DFT results

crystal	symmetry	method	E$_{f}$ [eV/atom]
AgLaOTe	P4/nmm, tetragonal	DFT (r2SCAN)	-2.11
O3-CoNaO$_{2}$	R-3m, rhombohedral	r²SCAN+rVV10	-1.63
CuNi3O4	Cmmm	r²SCAN+U	-1.09
Zr$_{2}$Ca$_{5}$Sb$_{4}$	P-4m2, tetragonal	DFT (r2SCAN)	-1.02